Computed values

LiHg2BSe4 (I-4), +1.5% biaxial strain in the (001) plane by PET-MAD-S 1.6 (machine-learned potential) -> atomic volume 23.4 Å^3/atom
ScGaAlN3 (Imm2), +1.5% uniaxial strain along [010], other dimensions held by SCAN+rVV10 -> E_strained − E_unstrained 2.395 meV per atom, applied uniaxial stress (σ > 0 for tension) 4.904 GPa
Ni2PbO4 (Fd-3m) by DFT-r2SCAN (remark: without LO-TO splitting) -> highest-frequency Γ mode without LO–TO splitting 568 cm⁻¹
zinc aluminum selenide (I-42m) by DFT-HSE06 (remark: without LO-TO splitting) -> highest-frequency Γ mode without LO–TO splitting 412 cm⁻¹